Crystal, System, Functional, Remark, Result
gas-phase reaction CoO → Co + O, -, optB88-vdW//PBE0-D3(BJ), not checked against measurements, reaction enthalpy at 298 K 475.2 kJ/mol
gas-phase reaction BCl2(NHiPr) → BCl2(NH2) + propene, -, ωB97M-V//PBE0-D3(BJ), not checked against measurements, "reaction enthalpy at 298 K 74.8 kJ/mol; reaction Gibbs energy, ΔrG, at T = 298 K and p = 1 bar 24 kJ/mol; reaction Gibbs energy, ΔrG, at T = 500 K and p = 1 bar -13 kJ/mol; reaction Gibbs energy, ΔrG, at T = 700 K and p = 1 bar -49 kJ/mol"
gas-phase reaction BHF2 → BF2 + H, -, rev-vdW-DF2//PBE0-D3(BJ), not checked against measurements, reaction enthalpy at 298 K 443.0 kJ/mol
gas-phase reaction Fe(acac)3 + H2O → Fe(OH)(acac)2 + Hacac, acac: acetylacetonato, r2SCAN-D4//PBE0-D3(BJ), not checked against measurements; a ground state's spin is unsure, reaction enthalpy at 298 K 54.2 kJ/mol
gas-phase reaction Sn(tBu)(NMe2)3 + HF → Sn(tBu)F(NMe2)2 + HNMe2, -, ωB97M-V//PBE0-D3(BJ), not checked against measurements, "reaction enthalpy at 298 K -75.0 kJ/mol; reaction Gibbs energy, ΔrG, at T = 298 K and p = 1 bar -88 kJ/mol; reaction Gibbs energy, ΔrG, at T = 500 K and p = 1 bar -97 kJ/mol; reaction Gibbs energy, ΔrG, at T = 700 K and p = 1 bar -105 kJ/mol"
gas-phase reaction HfCpCl3 + SiH3OSiOSiH3 → Hf(SiCl(OSiH3)2)CpCl2, "second reactant: a molecular model of a twofold Si, which is a silylene; surface modeled: silica", r2SCAN-D4//ωB97X-D3(BJ), not checked against measurements, enthalpy of reaction at 298 K -74.8 kJ/mol
the gas-phase reaction EtCpH → EtCp + H, EtCpH: 1-ethylcyclopentadiene, ωB97M(2)//PBE0-D3(BJ), not checked against measurements, reaction enthalpy at 298 K 339.7 kJ/mol
vapor-phase CH4 addition to MoO2F2 producing Mo(CH3O)(OH)F2, -, PBE0-D3(BJ)//ωB97X-D3(BJ), not checked against measurements, enthalpy of reaction at 298 K 139.1 kJ/mol
gas-phase reaction As(OMe)3 + NH3 → As(NH2)(OMe)2 + MeOH, -, r2SCAN-D4//PBE0-D3(BJ), not checked against measurements, reaction enthalpy at 298 K 28.1 kJ/mol
exchange reaction ZrF4(g) + Al(CH3)3(g) → Zr(CH3)F3(g) + Al(CH3)2F(g), -, PW6B95-D3(BJ)//ωB97X-D3(BJ), not checked against measurements, enthalpy of reaction at 298 K 14.9 kJ/mol
the gas-phase reaction Al(CH3CH(CH2)CH3)2(CH3) → Al(CH3CH(CH2)CH3)2 + CH3, -, optB88-vdW//PBE0-D3(BJ), not checked against measurements, reaction enthalpy at 298 K 326.7 kJ/mol
gas-phase reaction WOBr3 → WOBr2 + Br, -, CCSD(T)//PBE0-D3(BJ), not checked against measurements; a ground state's spin is unsure, reaction enthalpy at 298 K 301.1 kJ/mol
the gas-phase reaction InCp3 + H2O → InCp2(OH) + CpH, -, CCSD(T)//PBE0-D3(BJ), not checked against measurements, reaction enthalpy at 298 K 21.8 kJ/mol
the gas-phase reaction Pt(MeCp)(CH3)3 → Pt(CH3)2 + cyclo[C(CH3)CHCH(CH3)CHCH], -, rev-vdW-DF2//PBE0-D3(BJ), not checked against measurements, reaction enthalpy at 298 K 130.0 kJ/mol
gas-phase reaction Cu(hfac)2 + H2O → Cu(OH)(hfac) + Hhfac, hfac: hexafluoroacetylacetonato, ωB97M-V//PBE0-D3(BJ), not checked against measurements, "reaction enthalpy at 298 K 120.8 kJ/mol; reaction Gibbs energy, ΔrG, at T = 298 K and p = 1 bar 101 kJ/mol; reaction Gibbs energy, ΔrG, at T = 500 K and p = 1 bar 86 kJ/mol; reaction Gibbs energy, ΔrG, at T = 700 K and p = 1 bar 71 kJ/mol"
the gas-phase protolysis SiHCl3 + HI → SiHCl2I + HCl, -, r2SCAN-D4//ωB97X-D3(BJ), -, enthalpy of reaction at 298 K 20.5 kJ/mol
exchange reaction SiH3N(CH3)2(g) + Al(CH3)2Cl(g) → SiH2ClN(CH3)2(g) + AlH(CH3)2(g), -, PBE0-D3(BJ)//ωB97X-D3(BJ), not checked against measurements, enthalpy of reaction at 298 K 58.3 kJ/mol
the gas-phase reaction CF2CCHC(CF2)OH → CF2CCC(CF2)OH + H, -, optB88-vdW//PBE0-D3(BJ), not checked against measurements, reaction enthalpy at 298 K 364.9 kJ/mol
the gas-phase reaction SiH2(NEt2)2 + HF → SiH2F(NEt2) + HNEt2, -, CCSD(T)//PBE0-D3(BJ), not checked against measurements, reaction enthalpy at 298 K -87.0 kJ/mol
gas-phase reaction WOCl4 + NH3 → WOCl3(NH2) + HCl, -, ωB97M(2)//PBE0-D3(BJ), not checked against measurements, reaction enthalpy at 298 K 21.4 kJ/mol
gas-phase reaction InMe2(OiPr) → InMe2(OH) + propene, -, CCSD(T)//PBE0-D3(BJ), not checked against measurements, reaction enthalpy at 298 K 56.9 kJ/mol
gas-phase reaction SbH2(NiPr2) → SbH2(NHiPr) + propene, -, ωB97M-V//PBE0-D3(BJ) in PySCF, not checked against measurements, reaction enthalpy at 298 K 62.7 kJ/mol
gas-phase reaction cyclo[CHCHCHCHCHCHCHCH] → cyclo[CCHCHCHCHCHCHCH] + H, -, RPBE//PBE0-D3(BJ), -, reaction enthalpy at 298 K 356.2 kJ/mol
gas-phase reaction cyclo[C(CH2)CHCHCHCH] → cyclo[C(CH2)CHCCHCH] + H, -, r2SCAN-D4//PBE0-D3(BJ), not checked against measurements, reaction enthalpy at 298 K 464.2 kJ/mol